Computed values

According to r²SCAN+rVV10//rev-vdW-DF2, the reaction Rh(CH2CHCHCH2)(Cp)* → Rh(CH2CHCCH2)(Cp)* + H* on Rh(211) precovered with 7.9 O per nm² (1.78 nm² of surface per periodic cell) (remark: the same calculation in rev-vdW-DF2 missed its lab check on clean surfaces' barriers; the surface itself rearranges; the layer rearranges into a higher form than its reference, and a lower one may exist; the slab's lower magnetic state isn't used) has a forward activation barrier from the adsorbed reactant of 0.96 eV, an ETS relative to the gas-phase reactant of -1.36 eV and a ΔETS relative to the clean surface (gas-phase reference for both) of 2.01 eV.

According to RPBE//rev-vdW-DF2, the reaction CCHCHCHC* → CHCHCHC* + C* on Al/Cu-terminated θ-CuAl2(101) (remark: the surface itself rearranges) has a forward activation barrier from the adsorbed reactant of 0.96 eV.

According to optB88-vdW//rev-vdW-DF2, the reaction CH3CH(CH3)OH* → CH3CH(CH2)OH* + H* on Ir(111) precovered with 1.9 (MeCp) per nm² (1.61 nm² cell) (remark: the same calculation in rev-vdW-DF2 missed its lab check on clean surfaces' barriers) has a forward activation barrier from the adsorbed reactant of 0.88 eV.

At the optB88-vdW//rev-vdW-DF2 level, the reaction Ru(CH2CHCH2)2(cod)* → Ru(CH2CHCH2)(CH2CHCH)(cod)* + H* on Ru(0001) precovered with 1.9 CH2CHCH2 per nm² (1.59 nm² cell, cod: 1,5-cyclooctadiene) (remark: the same calculation in rev-vdW-DF2 missed its lab check on clean surfaces' barriers) shows a forward activation barrier from the adsorbed reactant of 0.26 eV and a ΔETS relative to the clean surface (gas-phase reference for both) of 0.10 eV.

According to rev-vdW-DF2, the elementary step HCHO* → HCO* + H* on CO-covered Mo(110) with 12.5 preadsorbed CO per nm² (1.12 nm² of surface per periodic cell) (remark: this method missed its lab check on clean surfaces' barriers; the barrier may be too high, as the path starts above the reactants' lowest state) has a forward activation barrier from the adsorbed reactant of 0.58 eV, an Ea of the reverse step, with the products adsorbed apart as the reference of 0.91 eV and a ΔETS relative to the clean surface (gas-phase reference for both) of 1.55 eV.

According to optB88-vdW//rev-vdW-DF2, Cl abstraction from adsorbed SiCl3N(C(CH3)(NCH(CH3)2))(CH(CH3)2) to give adsorbed SiCl2N(C(CH3)(NCH(CH3)2))(CH(CH3)2) and adsorbed Cl on the Ni/Si-terminated NiSi(010) surface (axes b < a < c) (remark: the same calculation in rev-vdW-DF2 missed its lab check; a lower, chelated state may have been missed) has a forward activation barrier from the adsorbed reactant of 0.59 eV.

According to RPBE//rev-vdW-DF2, the reaction CH3CHNCH3* → CH3CNCH3* + H* on Co/Si-terminated CoSi2(110) has a forward activation barrier from the adsorbed reactant of 0.34 eV and an ETS relative to the gas-phase reactant of -0.27 eV.